DFT results

bare TiN(100), P atom (in C4H10O3P; bonded to 3 O and C) of reacted BuPO3H2 (split into C4H10O3P (on Ti) and H (on Ti)), coverage 0.56 per nm² by RPBE ΔSCF on r2SCAN+rVV10 geometries (remark: its lab check passed, but had no case like this; other products may be lower; the hole is probably overscreened in this small cell) -> P 2p3/2 binding energy (referenced to the Fermi level, calibrated to one measured line) 133.30 eV
amorphous In-Ga-O with In:Ga = 1:5, O atom (bonded to 3 Ga; 3.71 Å from the defect) at interstitial H (charge +1; as a hydroxyl; nearest metals Ga at 2.3 Å, Ga at 2.6 Å, Ga at 2.8 Å, Ga at 2.8 Å and Ga at 2.8 Å) by r2SCAN (remark: such values missed their lab check; a learned potential made the glass) -> nuclear quadrupole coupling constant C_Q of ¹⁷O 4.87 MHz, quadrupolar asymmetry 0.51
gas-phase formation of WO₂(SiCl₃)Cl and HCl from WO₂Cl₂ and SiHCl₃ by silylation by r2SCAN-D4//ωB97X-D3(BJ) (remark: not checked against measurements) -> ΔH_rxn at 298 K 130.3 kJ/mol
amorphous In-Ga-O with In:Ga = 1:1, O atom (bonded to 1 In and 2 Ga; 3.89 Å from the defect) at interstitial H (charge +1; as a hydroxyl; nearest metals In at 2.7 Å, In at 2.7 Å, In at 2.8 Å, Ga at 3.0 Å and Ga at 3.4 Å) by HSE06 on r2SCAN geometries (remark: such values missed their lab check; a learned potential made the glass) -> nuclear quadrupole coupling constant C_Q of ¹⁷O 5.28 MHz
p(2×2) asymmetric-dimer phase of clean Si₀.₅Ge₀.₅(100), F atom (bonded to Si of the surface) of reacted NF3 (split into FN (on Ge and Si), F (on Si) and F (on Ge)), θ = 0.82 nm⁻² by HSE06 ΔSCF on r2SCAN+rVV10 geometries (remark: not checked against measurements; one random arrangement of the alloy; other products may be lower) -> F 1s XPS chemical shift referenced to the F atom bonded to N in the free NF₃ molecule -4.64 eV
clean monoclinic HfO₂(-111), ordered monolayer of the carboxylic acid C7H5F9O2 (R-COOH → RCOO* + H*, R = 1H,1H,2H,2H-perfluorohexyl, H* on a surface anion), packing density 3.44 molecules/nm², 3 per supercell by optB88-vdW on rev-vdW-DF2 geometries (remark: not checked against measurements) -> per-molecule reaction energy ΔEr (from the uncoated surface and gaseous reactant, ΔEr < 0 favorable) -3.03 eV
clean Si(001)-2×1, reaction Si4H10(g) → Si2H5* + Si2H5* (dissociative adsorption; the two halves go to the two atoms of one dimer) at whichever two nearby dimer atoms give the lowest path (bare Si and bare Si), 2.36 nm² cell by r2SCAN+rVV10 -> Si-Si distance at the transition state (a bond that the reaction forms, shorter of two) 2.52 Å, Si-Si distance at the transition state (a bond that the reaction forms, longer of two) 2.60 Å, transition-state interatomic distance of the Si–Si bond broken in the reaction 2.50 angstrom, lower bound on the imaginary frequency of the transition state 138 1/cm
gas-phase dissociative ionization e⁻ + LaCp2Br → LaCp2 + Br⁺ + 2 e⁻ by ωB97M-V//ωB97X-D3(BJ) (remark: not checked against measurements) -> thermochemical threshold Eth(0 K) 16.54 eV
low-cristobalite SiO₂(101) carrying 4.9 single (Q³) SiOH groups per 100 Å², reaction O-H* + Al(OiPr)3 → O-Al(OiPr)2* + iPrOH (first ligand exchange), simulation cell of area 1.63 nm² by rev-vdW-DF2//r2SCAN+rVV10 (remark: not checked against measurements) -> reactant adsorption energy (negative if bound) -2.01 eV, E(separated products) − E(separated reactants) -1.55 eV, reaction energy ΔE at the best site sampled, with reactants and products at infinite separation -1.72 eV, E(adsorbed products before desorption) − E(separated reactants) -2.50 eV, volatile by-product desorption energy 0.95 eV
an O vacancy holding one H in amorphous In-Ga-Sn oxide (In:Ga:Sn = 1:1:1), Fermi level at the conduction band minimum, against ½O2 and ½H2 by DD-PBE0 (remark: a learned potential made the glass; not checked against measurements) -> σ(E_f) over sites, q = +1 0.23 eV
aniline adsorbed on GaN(10-10), with one OH on each top Ga and one H on each top N, coverage 1.01 per nm², intact by r2SCAN+rVV10 -> net charge of the adsorbed species by Bader partitioning 0.04 e, ΔE_vac on adsorption -0.32 eV
a shorted capacitor of tetragonal (P4mm) KNbO3 (001) between Rh(001) electrodes, 16 cation planes thick, ending in NbO2 below and KO above, fcc Rh strained to fit the film, abrupt single-domain model, polarized toward the top interface, reached by spontaneous reversal from the opposite polarity by TASK on r2SCAN+rVV10 geometries (remark: not checked against measurements; a band edge is near the Fermi level in r2SCAN+rVV10, so carriers may spill into the film) -> out-of-plane E-field in the film (negative if depolarizing) -0.5 MV/cm
borosilicate glass with an atomic ratio B:Si = 4:15 (modeled as Si₃₀B₈O₇₂), one HF molecule, most stable site in a single supercell, center 2.7 Å from the nearest unperturbed host atom, shortest guest–host distance d(H–O) = 1.73 Å, static by r2SCAN+rVV10 (remark: the glass is a bond-switching model) -> highest harmonic normal-mode frequency of the gas species with the glass network fixed 3600 1/cm, ω_harm of the guest (2nd highest mode, fixed host) 720 1/cm, 3rd highest harmonic frequency of the guest (host atoms fixed) 600 1/cm, 4th highest harmonic frequency of the guest (host atoms fixed) 180 1/cm, 5th highest harmonic frequency of the guest (host atoms fixed) 100 1/cm, 6th highest harmonic frequency of the guest (host atoms fixed) 70 1/cm
amorphous In-Zn-O with In:Zn = 1:1, In atom (with a share of the trapped electrons; neighbours O at 2.12, 2.23, 2.36 and 2.39 Å; nearest metal Zn at 2.63 Å; 1.79 Å from the defect) at an O vacancy with one H 4.1 Å away (charge -1; as H on metal; the missing O was bonded to 2 In and 2 Zn; the metals nearest to the vacant site are Zn at 1.6 Å, In at 1.8 Å, In at 2.5 Å, In at 3.1 Å and Zn at 3.3 Å) by HSE06 on r2SCAN geometries (remark: such values missed their lab check, which had only other elements; a learned potential made the glass; metals trap two of the electrons, and in HSE06 such forms are almost never as stable as charge +1) -> ¹¹⁵In quadrupolar coupling constant C_Q -340 MHz, quadrupolar asymmetry 0.53
α-Al2O3 (R-3c), La on Al's site next to interstitial O, in its lowest form at each charge by r2SCAN (remark: not checked against measurements) -> charge-state transition level (0/2-) referenced to the VBM 3.43 eV, d(ET − EV)/dp, 0/-2 level 7 meV/GPa, pressure coefficient of EC − ε(0/-2) 43 meV/GPa
surface reaction Rh(CH₂CHCH₂)₃_ads → Rh(CH₂CHCH₂)₂(CH₂CHCH)_ads + H_ads on Rh(111) with 1.9 × 10¹⁴ cm⁻² of preadsorbed CH₂CHCH₂, A = 1.57 nm² by rev-vdW-DF2 (remark: this method missed its lab check on clean surfaces' barriers; the barrier may be far too high, as the path may not begin at the reactant's lowest pose) -> Ea from the adsorbed reactant 1.01 eV